Computed values

When In2O3 (Ia-3) with Se on 3.12% of the In sites (9.5×10²⁰ cm⁻³) (periodic array of neutral dopants, site beside 6 O, at the undoped r2SCAN lattice, site symmetry 1, no spin-orbit coupling) is calculated with LAK on r²SCAN geometries (remark: not checked against measurements; another form is close in energy, and other methods may prefer it), the calculated mean energy of the second-lowest impurity band in the gap (above the valence band edge) is 0.54 eV, the calculated bottom of the second-lowest impurity band in the gap (above the valence band edge) is 0.40 eV, the calculated top of the second-lowest impurity band in the gap (above the valence band edge) is 0.57 eV, the filling of the second-lowest impurity band in the gap is 100 %, the share on Se of the second-lowest impurity band in the gap is 15 % and the share on Se's neighbors of the second-lowest impurity band in the gap is 64 %.

We ran LAK on r²SCAN geometries on MgZnO2 in space group Pmc2₁ doped to 2.6×10²¹ cm⁻³ with Ge on the Zn sublattice (12.5% of sites) (ordered alloy, charge-neutral dopants repeated periodically, cell at the pristine-host r2SCAN lattice, dopant site symmetry m (Cs), spin-orbit omitted) (remark: not checked against measurements; the host is distorted throughout the cell; another form is close in energy, and other methods may prefer it) and found that its calculated mean energy of the second-lowest impurity band in the gap (above the valence band edge) is 1.49 eV, its calculated bottom of the second-lowest impurity band in the gap (above the valence band edge) is 1.14 eV, its calculated top of the second-lowest impurity band in the gap (above the valence band edge) is 1.63 eV, its filling of the second-lowest impurity band in the gap is 100 %, its share on Ge of the second-lowest impurity band in the gap is 26 % and its share on Ge's neighbors of the second-lowest impurity band in the gap is 49 %.

We ran HSE06 on r²SCAN geometries on As-doped AlN (P63mc, 2.78% of N sites substituted, 1.3×10²¹ cm⁻³) (without spin-orbit coupling, periodic arrangement of neutral dopant atoms, undoped bulk r2SCAN cell dimensions) (remark: not checked against measurements; the valence band edge is ill-defined) and found that its calculated mean energy of the second-lowest impurity band in the gap (above the valence band edge) is 1.03 eV, its calculated bottom of the second-lowest impurity band in the gap (above the valence band edge) is 0.89 eV, its calculated top of the second-lowest impurity band in the gap (above the valence band edge) is 1.20 eV, its filling of the second-lowest impurity band in the gap is 100 %, its share on As of the second-lowest impurity band in the gap is 38 % and its share on As's neighbors of the second-lowest impurity band in the gap is 14 %.